compound, system, functional, remark, log10 of the ZPE-corrected reverse rate constant in s⁻¹ at 125 °C, log10 of the ZPE-corrected reverse rate constant in s⁻¹ at 400 °C
N vacancy near the interface of pseudomorphic Al0.25Ga0.75N on GaN(0001), "6.2 Å into the GaN from interface 2, the N face, (000-1), of GaN against Al0.25Ga0.75N, total charge +1, reaction: the N vacancy + H2 → 2 H on its cations", HSE06 + transition-state theory with a kT/h prefactor, one path at one site in one model; not checked against measurements, -11.0, -1.0
oxygen vacancy near the HfO2/Ge(001) interface, "2.4 Å into the amorphous HfO2 from interface 1, the upper (001) face of Ge against HfO2, total charge +1, reaction: H in the O vacancy → the vacancy + H on a nearby anion", HISS + transition-state theory with a kT/h prefactor, "one path at one site in one model; the vacancy has moved by the end; more than one step, with one saddle converged; a lower spin state wasn't relaxed; not checked against measurements", -26.2, -10.0
Ge dangling bond backed by two Ge atoms and one Si atom near the interface of SiO2 on Si0.25Ge0.75(001) at its own lattice constant, "0.5 Å into the Si0.25Ge0.75 from interface 2, total charge 0, reaction: Ge• + NH3 → Ge-NH2 + H", LC-ωPBE + transition-state theory with a kT/h prefactor, "one path at one site in one model; the bonds that change differ from those named; the released atom ends up bonded, not free; an end point may not be fully relaxed; not checked against measurements", 4.6, 8.2
a regular O atom near the interface of SiO2 on Si0.75Ge0.25(001) strained to Si, "0.5 Å into the amorphous SiO2 from interface 2, total charge +1, reaction: H in a bond of the channel → H on the interface's O", r2SCAN + transition-state theory with a kT/h prefactor, one path at one site in one model; an end point may not be fully relaxed; not checked against measurements, 2.5, 7.0